Simulation summary

Formula & Symmetry & System & Theory & Result \\
\hline
SbBiCl₄I₄ & Pmmm, orthorhombic & - & vdW-DF-cx & electronic DOS in a window of about ±0.2 eV centered on the Fermi energy 0.634 states/eV per atom \\
monoclinic NiTi & - & - & RPBE & electronic DOS in a window of about ±0.2 eV centered on the Fermi energy 0.795 states/eV per atom; mean Fermi speed 1.891 10⁵ m/s \\
ZnRuP₂ & R3m, rhombohedral & +2.4% biaxial strain in the (0001) plane, other dimensions held & DFT (PBEsol) & electronic DOS in a window of about ±0.2 eV centered on the Fermi energy 0.797 states/eV per atom; mean Fermi speed 3.399 10⁵ m/s; total energy per atom referenced to zero strain 15.04 meV per atom; mean in-plane stress σ∥ (positive = tensile) 5.258 GPa \\
Pd3Ag & I4/mmm & - & DFT (PBEsol) & electronic DOS in a window of about ±0.2 eV centered on the Fermi energy 1.297 states/eV per atom; mean Fermi speed 2.468 10⁵ m/s; Voigt–Reuss–Hill shear modulus 50.47 GPa; VRH-averaged elastic modulus E 138.4 GPa; C11 211.0 GPa; C12 174.0 GPa \\